{"compound": "amorphous SiO2 containing one OH for every six silicon atoms (simulated as Si36O75H6)", "system": "one triplet O2 molecule, at rest in the lowest-energy site of one cell, centered 3.2 Å from the nearest atom of the pristine glass, shortest O–O contact 3.13 Å", "method": "r2SCAN+rVV10", "remark": "the glass is a bond-switching model; the search can miss sites where the gas takes an electron or reacts", "highest harmonic frequency from the guest-only partial Hessian [1/cm]": 1630, "harmonic wavenumber ν̃ of the 2nd highest guest mode in a rigid glass matrix [1/cm]": 90, "rigid-host harmonic frequency ω of guest mode 3 (in descending order of frequency) [1/cm]": 70, "4th highest harmonic frequency from the guest-only partial Hessian [1/cm]": 60, "5th highest harmonic frequency from the guest-only partial Hessian [1/cm]": 40, "6th highest harmonic frequency from the guest-only partial Hessian [1/cm]": 30}
{"compound": "gas-phase reaction Zn(C2H5)2 + HI → Zn(C2H5)I + C2H6", "method": "CCSD(T)//ωB97X-D3(BJ)", "remark": "the same calculation in ωB97M-V missed its lab check on activation energies; its basis overbinds saddles with such heavy atoms, so the barrier is probably too low", "enthalpy barrier at 298 K with respect to the free reactants on the singlet potential energy surface [kJ mol⁻¹]": 13.8}
{"compound": "O⁻ production by DEA to gas-phase OCH3 with CH3 as the neutral fragment", "system": "parent molecule: methoxy radical", "method": "B2GP-PLYP-D3(BJ)//ωB97X-D3(BJ)", "remark": "not checked against measurements", "thermodynamic energy threshold E_thr at 0 K [eV]": 2.36}
{"compound": "dissociative electron capture by gaseous SF4Br to give SF4⁻ and atomic bromine", "method": "r2SCAN-D4//ωB97X-D3(BJ)", "remark": "not checked against measurements; a species has a lower, rearranged form; the neutral has a lower form", "thermodynamic energy threshold E_thr at 0 K [eV]": -2.14}
{"compound": "Y3Cu4Sn4", "space_group": "Immm", "system": "r2SCAN structure, axes a < b < c", "method": "PBEsol + Boltzmann transport with a constant mean free path", "remark": "not checked against measurements", "three-axis average of the transverse orbital MR at a field-mean free path product of 100 T nm [%]": 1.8, "three-axis average of the transverse orbital MR at a field-mean free path product of 1000 T nm [%]": 43, "orbital Δρ∥/ρ0 averaged over three axes at Bℓ = 100 T·nm [%]": 0.57, "orbital Δρ∥/ρ0 averaged over three axes at Bℓ = 1000 T·nm [%]": 11}
{"compound": "La3Ga", "space_group": "No. 221", "system": "r2SCAN lattice parameters and atomic positions", "method": "PBEsol + Boltzmann transport with a constant mean free path", "remark": "the same calculation in r2SCAN missed its lab check; the lattice has imaginary phonons at 295 K in one or more functionals", "Hall carrier concentration nH at 295 K (from the magnitude of the mean RH) [×10²² cm⁻³]": 5.33, "Hall mobility per nm of mean free path at 295 K [cm²/Vs]": 1.05}
{"compound": "the gas-phase dissociative electron attachment e⁻ + GaCl2(OCH2CF3) → GaCl(OCH2CF3) + Cl⁻", "method": "PBE0-D3(BJ)//ωB97X-D3(BJ)", "remark": "not checked against measurements", "thermodynamic energy threshold E_thr at 0 K [eV]": 0.61}
{"compound": "gas-phase dissociative electron attachment e⁻ + CuCp(CO) → Cu(CO) + Cp⁻", "method": "B2GP-PLYP-D3(BJ)//ωB97X-D3(BJ)", "remark": "not checked against measurements", "thermodynamic energy threshold E_thr at 0 K [eV]": 2.27}